Within RPBE//rev-vdW-DF2, the reaction RuCp2* + O* → Ru(Cp)* + cyclo[CH(O)CHCHCHCH]* on Ru(0001) precovered with 5.0 O per nm² (1.59 nm² of surface per periodic cell) (remark: a lower path, on which other bonds change too, may exist; the barrier may be too low, as DFT didn't follow the whole path; the clean surface's value is doubtful; only an estimate, as no saddle converged; the clean surface's cell may differ in width) is found to have an ETS(covered) − ETS(clean), both relative to the gas phase of 1.28 eV.
the reaction MoH2Cp2* → MoH2(cyclo[CCHCHCHCH])(Cp)* + H* on Mo(110) precovered with 11.4 H per nm² (1.75 nm² of surface per periodic cell) was studied in rev-vdW-DF2 (remark: this method missed its lab check on clean surfaces' barriers; the barrier may be far too high, as the path may not begin at the reactant's lowest pose; the clean surface's value is doubtful), where its ETS(covered) − ETS(clean), both relative to the gas phase equals 1.26 eV.
Al(CH3)3_ads → Al(CH3)2_ads + CH3_ads on CuAl2(001) (θ phase, Al termination, 8.2 preadsorbed Cl/nm²) (1.46 nm² of surface per periodic cell) was studied in rev-vdW-DF2 (remark: this method missed its lab check on clean surfaces' barriers; the surface itself rearranges; the layer rearranges into a higher form than its reference, and a lower one may exist; it binds differently on the clean surface), where its ETS(covered) − ETS(clean), both relative to the gas phase equals 0.83 eV.
Within rev-vdW-DF2, the reaction Rh(acac)(cod)* → Rh(CH3C(O)CHC(CH2)O)(cod)* + H* on Rh(111) precovered with 10.2 Si per nm² (1.57 nm² cell, acac: acetylacetonate, cod: 1,5-cyclooctadiene) (remark: this method missed its lab check on clean surfaces' barriers; the barrier may be far too high, as the path may not begin at the reactant's lowest pose; only an estimate, as no saddle converged; it binds differently on the clean surface) is found to have an ETS(covered) − ETS(clean), both relative to the gas phase of -0.07 eV.